Within LDA, rhombohedral PbSi4C5 [R3m, no. 160] is found to have a directional harmonic mean hole mass ⟨1/m_h*⟩⁻¹ of 0.614 m0.
orthorhombic W3TeO12 [Pmmm, no. 47] was studied in PBEsol (remark: doubtful), where its directional harmonic mean hole mass ⟨1/m_h*⟩⁻¹ equals 1.592 m0.
Within rev-vdW-DF2, tetragonal PtGeO2 [P4mm, no. 99] (remark: doubtful) is found to have a directional harmonic mean hole mass ⟨1/m_h*⟩⁻¹ of 1.575 m0.
Within PBE, Ge3Sn3N8 [P-6] (at 10 GPa) (remark: doubtful) is found to have a directional harmonic mean hole mass ⟨1/m_h*⟩⁻¹ of 1.556 m0.